compound; system; theory; remark; core-level C 1s binding energy (from the vacuum level of the adsorbate-free surface, calibrated to one measured line) [eV]
Si3N4(0001) (β phase, NH2: 6.0 nm⁻², NH: 6.0 nm⁻²); "C atom (in a molecule with no bond to the surface; bonded to 2 H, C and Si) of intact adsorbed Si(nPr)(OMe)3, surface concentration Γ = 0.67 nm⁻²"; HSE06 ΔSCF on r2SCAN+rVV10 geometries; its lab check passed, but had no case like this; 289.04
OH-terminated α-cristobalite SiO2(101) bearing 4.9 single Si–OH groups per square nanometer; "C atom (in CH2Zn; bonded to 2 H and Zn) of the adsorbed product of the step O-ZnMe* + H → O-Zn(CH2)* + H2 (earlier: ZnMe2 binds at O-H and loses Me as CH4), surface concentration Γ = 0.61 nm⁻²"; HSE06 ΔSCF on r2SCAN+rVV10 geometries; "its lab check passed, but had no case like this; the product may have lower forms; less sure, as electrons probably drifted into a level that the hole pulls down; about the mean of a spin-split line"; 290.17
OH-terminated m-HfO2(001) (7.6 bridging OH nm⁻²); C atom (bonded to H and 2 C) of intact adsorbed hexafluoroacetylacetone (enol), surface concentration Γ = 0.95 nm⁻²; PBEsol ΔSCF on r2SCAN+rVV10 geometries; "its lab check passed, but had no case like this; at best metastable, as a reacted form is lower"; 289.57